Computed values

We ran r2SCAN+rVV10 on rev-vdW-DF2 geometries on an ordered monolayer of the phosphonic acid C11H23O3P (R-PO(OH)2 → RPO3H* + ½ H2, R = undec-10-enyl) on unmodified RuAl (110) surface (remark: this kind of calculation missed its lab check; r2SCAN+rVV10's magnetism here may be an artefact) and found that its surface density that minimises the energy per molecule, of the two values 3.19 and 3.99 is 3.19 molecules/nm².

We ran r2SCAN on the recoil ejection of O from the surface of rearranged form of bare monoclinic HfO2(001) (kick along the outward normal to the O atom, which has 3 O-Hf bonds to the surface and lies 1.59 Å below the highest atom, 1.06 nm² cell at 0 K) (remark: not checked against measurements) and found that its single-point removal energy of neutral O with no geometry optimization is 9.86 eV.

When the etch step (*O)SiF3 + CF3(g) → *OCF3 + SiF3(g) (CF3• breaking the last Si-O back bond, from the O side; once the site has reacted with 1 HF) on non-crystalline SiO2 with 4.1 F atoms per square nanometre (at a site where one Si atom starts bonded to F at 1.56, F at 1.56, F at 1.57, O at 1.60 Å, 1.45 nm² cell) is calculated with r2SCAN+rVV10 (remark: not checked against measurements; includes a rearrangement after desorption; one patch of a glass that a learned potential made; one site of one small amorphous model; the surface is metastable, as it has a lower form), the reaction energy of the product desorption step is -0.16 eV.

When Be-doped layered hexagonal ZnO (25% of cation sites, layers held flat) (clamped to the wurtzite phase's (0001) plane at -3% biaxial strain, one quasi-random Zn36Be12O48 cell) is calculated with HSE06 on r2SCAN+rVV10 geometries (remark: this method missed its lab check), the calculated E_g (counting any defect levels) is 3.14 eV.

When the reaction CH3O* → CH3* + O* on Si-terminated Mo5Si3(110) is calculated with rev-vdW-DF2 (remark: this method missed its lab check), the activation barrier relative to the adsorbed reactant is 1.32 eV.

When the reaction Co(Cp)* → Co(cyclo[CCHCHCHCH])* + H* on Co/Si-terminated CoSi2(110) is calculated with r2SCAN+rVV10//rev-vdW-DF2 (remark: this method puts whole depositions too far uphill), the Δ_rE for separately adsorbed species is 0.16 eV.

When the ligand transfer F* + Al(CH3)3 → CH3* + AlF(CH3)2, which hands CH3 to a top Sc atom (originally bonded to 5 F; already with 1 CH3 in place of as many F) on ScF3(100) slab at its fivefold-coordinated site (1.62 nm² cell) is calculated with RPBE//r2SCAN+rVV10 (remark: r2SCAN+rVV10 missed its lab check on barriers; a higher saddle may lie on the way; a lower path may exist; the barrier may be largely the molecule's release from another site; the saddle may be that of another motion), the activation energy E_a, referenced to the adsorbed state is 1.18 eV, the transition-state energy vs. reactants at infinite separation is 0.79 eV, the E_a,rev (from the adsorbed products) is 0.30 eV and the overall energy barrier, desorption included (largest energy rise from any state to any later state) is 1.88 eV.

We ran HSE06 on iridium incorporated on the boron sublattice (IrB) in Al7BN8 in Cm (an ordered alloy) (remark: spin-orbit coupling matters here, and is left out; less sure for a partly filled d or f shell; the host's gap may be too narrow) and found that its transition level ε(-1/-2) measured from the VBM is 3.81 eV, its transition level ε(-1/-2) measured down from the CBM is 1.23 eV, its transition level ε(-2/-3) measured from the VBM is 4.43 eV and its transition level ε(-2/-3) measured down from the CBM is 0.61 eV.